Computed values

Formula & Space group & System & Theory & Result \\
\hline
VMoN2 & P-6m2 & (11-20) surface, 5.6 Å film & LDA & density of states within about 0.2 eV of the Fermi level 0.712 states/eV per atom \\
δ-WN & - & - & PBE & density of states within about 0.2 eV of the Fermi level 0.520 states/eV per atom; mean Fermi velocity 6.974 10⁵ m/s \\